First-principles data

[HSE06-D3//r²SCAN+rVV10] EtOH adsorbed on bare tetragonal SrTiO3(001), SrO-ended, coverage 0.83 per nm², reacted: split into C2H5O (on Sr) and H (on O), 1 O-H bond opened (remark: not checked against measurements; the real surface's reconstruction is left out): ΔE_ads, reactive, from the gas phase (exothermic < 0) = -1.69 eV
[DFT-HSE06] Si substituting for C close to the interface between SiO2 and 4H-SiC(11-20), in 4H-SiC, d = 0.5 Å from interface 1, site CN = 4 (Si) (remark: one site in one model; a metastable level; includes a wider rearrangement of the stack; involves a charge that breaks a bond of the interface's own; this method missed its lab check; includes rebonding): vertical transition level for charge +1 to 0 above the VBM of 4H-SiC = 1.79 eV, E_rel (q: +1 → 0, after the vertical transition) = 0.97 eV, vertical transition level for charge 0 to +1 above the VBM of 4H-SiC = 0.20 eV, E_rel (q: 0 → +1, after the vertical transition) = 0.62 eV, ΔQ between the relaxed geometries of charge states +1 and 0 = 15.3 amu^½ Å
[DFT-HSE06] Si_Hf near the o-phase Hf0.5Zr0.5O2(100)/amorphous SiO2 heterointerface, o-Hf0.5Zr0.5O2, d = 6.3 Å from interface 1, 7 O neighbours (remark: one site in one model; this method missed its lab check): isotropic 17O hyperfine parameter at the most spin-polarized atom in charge state +1 = -46.1 MHz
[ωB97M-V//ωB97X-D3(BJ)] gas-phase protolysis Pt(CH3)3Cp + CH3C(O)OH → Pt(CH3C(O)O)(CH3)2Cp + CH4 (remark: this method missed its lab check on activation energies): ΔH‡ (298 K, singlet path, vs. separated reactants) = 122.9 kJ mol⁻¹
[DFT-HSE06] Al2O3/Ge(001), O atom (bonded to 1 Al at 1.90 Å and 2 Ge at 1.90 to 1.91 Å; 4.2 Å from the defect's centre; 0.6 Å into the amorphous Al2O3 from the interface) at a Ge dangling bond (backed by three Ge) with N in place of the Ge (charge 0; 1.2 Å into the Ge from the interface) in a stack (remark: one small model of the interface): ground-state IAO charge of O = -0.77 e
[r²SCAN+rVV10] hydroxylated (101) face of α-cristobalite SiO2 with 4.9 OH nm⁻² present as single silanols, band of the Si-Cl stretch of Cl bonded to Si (one mode per cell) at the reacting site after the step O-H* + SiMe3Cl → O-SiMe2Cl* + CH4, 1.6 nm² surface cell (remark: the product may have lower forms): ⟨d⟩ of the stretching bonds = 2.107 Å, Cartesian IFC between the bonded atoms in the bond direction = 10.1 eV/Å²
[DFT-PBEsol] face-centered cubic platinum, In_Pt-Va_Pt pair, in the energetically most favorable arrangement on its migration route (remark: this method missed its lab check): Ω_rel = -3.0 Å^3
[ωB97M-V/SMD//B3LYP-D4] HF2⁻-mediated Al–N bond scission in the AlN model cluster AlF2(H2O)-NHAl(OH)2(H2O) in water, pathway with the entering group first bound to the metal, at 1 M etchant with 3 more explicit waters (remark: this method missed its lab check; the metal has fewer neighbors than in many solids, so may react far more easily than its film; the metal may hold too few waters; ωB97M-V's barriers on metals are below measured ones; forms with a further bridge, which can be much lower, were left out): gas-phase electronic energy component of the Gibbs free energy of activation at 25 °C = 21.9 kJ mol⁻¹, solvation contribution to the Gibbs free energy of activation (implicit solvent, 25 °C) = 22.8 kJ mol⁻¹, ZPE contribution to ΔG‡ at 25 °C = -7.0 kJ mol⁻¹, thermal enthalpy contribution to the Gibbs free energy of activation at 25 °C = 1.5 kJ mol⁻¹, -TΔS term in the Gibbs free energy barrier at 25 °C = -3.8 kJ mol⁻¹
[ωB97X-D3(BJ)] transition state for the gas-phase ligand-exchange reaction Al(CH3)2Cl + SiH2I2 → Al(CH3)ClI + SiH2ICH3, reaction path with 2S+1 = 1: length of the forming Si–C bond = 2.31 Å, Mayer bond order (MBO) of the Si–C bond being formed = 0.50
[rev-vdW-DF2] CH3 on Al-terminated RuAl(100) with 5.6 Cl atoms per nm² preadsorbed, supercell area of 1.07 nm² (remark: the search may have missed a lower arrangement of the layer): q_ads (Bader) = -0.71 e, ΔΦ (after minus before adsorption) = 0.08 eV, largest harmonic frequency of the adsorbed species = 3015 cm-1
[HSE06 on r²SCAN geometries] low-density a-InGaZnO4 model with ρ = 4.75 g·cm⁻³, In atom (with a share of the trapped electrons; neighbours O at 2.14, 2.16 and 2.18 Å; nearest metal In at 2.96 Å; 3.56 Å from the defect) at interstitial H (charge -1; as a hydroxyl; nearest metals In at 2.5 Å, Zn at 2.7 Å, Zn at 2.7 Å, In at 3.6 Å and Ga at 3.6 Å) (remark: such values missed their lab check, which had only other elements; a learned potential made the glass; metals trap two of the electrons, and in HSE06 such forms are almost never as stable as charge +1): ¹¹⁵In nuclear quadrupole coupling constant (C_Q) = -216 MHz, η (EFG) = 0.70
[rev-vdW-DF2] hydroxylated (-111) surface of monoclinic HfO2 with 2.3 terminal OH/nm² and 2.3 bridging OH/nm², band of the O-H stretch of hydrogen-bonded OH bonded to two Hf (3 modes per cell) at the reacting site before the step O-H* + TaCl5 → O-TaCl4* + HCl, 1.3 nm² surface cell (remark: not checked against measurements): IIR per cell (E ⊥ surface) = 110 km/mol
[r²SCAN+rVV10] bare Cu2O(111), surface Cu atom (bonded to O, and to N of the adsorbate; 0.4 Å below the adsorbate-free surface's top heavy atom) beside reacted SiH3(NiPr2) (split into C6H16NSi (on Cu and O) and H (on Cu)), coverage 0.81 per nm² (remark: another termination may be more stable; the surface is metastable, as it has a lower form; includes a rearrangement of the slab; other products may be lower): d(Cu–O) = 1.86 Å, bond length between surface Cu and adsorbate N = 1.99 Å
[ωB97M-V//r²SCAN+rVV10] RuO4 over fluorinated c-In2O3(111) (bixbyite, 3.4 F_br per nm²), undissociated, 0.56 molecules/nm² (remark: not checked against measurements): adsorption energy, negative when adsorption is favourable = -0.81 eV
[DFT-r2SCAN] non-crystalline Ga-Zn oxide of metal composition Ga:Zn = 1:2, 12 non-hydroxyl O atoms (those within 4 Å of the defect) at interstitial H (charge -1; as a hydroxyl; nearest metals Zn at 2.2 Å, Zn at 2.4 Å, Zn at 2.4 Å, Zn at 2.5 Å and Zn at 2.6 Å) (remark: not checked against measurements; a learned potential made the glass; metals trap two of the electrons, and in HSE06 such forms are almost never as stable as charge +1; includes a lasting rearrangement of the glass; without the cell's charged background, about 0.2 eV higher per unit of positive charge): initial-state ⟨EB(defect) − EB(no defect)⟩ for the O 1s level of the same atoms = -0.20 eV
[DFT-r2SCAN] N diffusion along the Σ5 (001) twist grain boundary in bcc Mo (remark: this method missed its lab check): interstitial N migration energy along [310] = 1.77 eV, interstitial N migration energy along [-130] = 1.77 eV
[r²SCAN with semicore states] amorphous In-Ga oxide (In:Ga = 2:1), O atom (bonded to 3 In and 1 Ga at 1.90 to 2.42 Å), defect-free, quenched sample 5 (remark: such values missed their lab check; a learned potential made the glass): nuclear quadrupole coupling constant C_Q of ¹⁷O = -3.48 MHz
[DFT-HSE06] monoclinic zirconia, C_O-Hf_Zr pair, charge +1, spin 1/2, on the O site with 3 Zr at a mean 2.09 Å, about C1 symmetry, nucleus: O with 2 Zr at 2.06 to 2.11 Å and 1 Hf at 2.08 Å, 2.77 Å from the atom with the most spin: ¹⁷O HFC principal value Aii (lowest in magnitude) = -7.17 MHz, oxygen-17 hyperfine interaction tensor eigenvalue with the middle absolute value = -7.25 MHz, ¹⁷O principal hyperfine coupling constant (largest in magnitude) = -19.1 MHz, core-polarisation term of the isotropic ¹⁷O HFCC = 3.04 MHz
[TASK] O_i point defect near the interface of a-Al2O3 on a-In3GaZn2O8, in a-Al2O3 2.2 Å from interface 1, nearest neighbours 1 Al + 1 In + 1 O when q = +2, 2 Al + 1 In when q = -2 (remark: one site in one model; the defect moves or rebonds away from this site; not converged with the cell's size; its depth differs with its charge; the same calculation in HSE06 missed its lab check): spacing of the (q/q−1) and (q+1/q) charge transition levels, U_eff = ε(q/q−1) − ε(q+1/q), at q = -1 = 0.17 eV
[DFT-PBEsol] Rh (space group Fm-3m), randomly placed Nb atoms on Rh sites, 12.0 per 100 lattice sites: RMS atomic displacement from lattice sites = 0.06 Å, ε₁,max over all cells, relative to the perfect crystal at equal volume, ±2 points = 0.1 %
[DFT-HSE06] diamond cubic silicon, Au_Si-S_Si pair, net charge 0, electron spin 1/2, roughly Cs local symmetry: total net spin on gold atoms = 0.21 electrons, total net spin on sulfur atoms = 0.01 electrons, total net spin on silicon atoms = 0.78 electrons
[DFT-r2SCAN] amorphous In-Ga oxide (In:Ga = 3:1), O atom (bonded to 2 In and 1 Ga; 3.40 Å from the defect) at an O vacancy (charge +2; the missing O was bonded to 2 In and 1 Ga; nearest metals Ga at 2.0 Å, In at 2.5 Å, In at 3.0 Å, In at 3.2 Å and Ga at 3.4 Å) (remark: not checked against measurements; a learned potential made the glass; includes a lasting rearrangement of the glass; without the cell's charged background, about 0.2 eV higher per unit of positive charge; with the core hole its sign may differ): O 1s binding energy shift in the initial-state approximation, relative to the O mean in the pristine film = 0.12 eV, initial-state chemical shift of the O 1s XPS binding energy from the same atom's defect-free value = 0.13 eV
[B2GP-PLYP-D3(BJ)//ωB97X-D3(BJ)] gaseous Sb(NEtMe)2(OH), name: bis(ethylmethylamido)(hydroxo)antimony (remark: not checked against measurements): vertical ionization energy = 7.81 eV, adiabatic ionization energy = 7.14 eV
[harmonic transition-state theory on r²SCAN+rVV10//rev-vdW-DF2] the reaction IrO(MeCp)* → Ir(MeCp)* + O* on Ir(100) (remark: the same calculation in rev-vdW-DF2 missed its lab check on barriers): log10(k_rev/s⁻¹) at 300 °C, per site at unit coverages = 3.0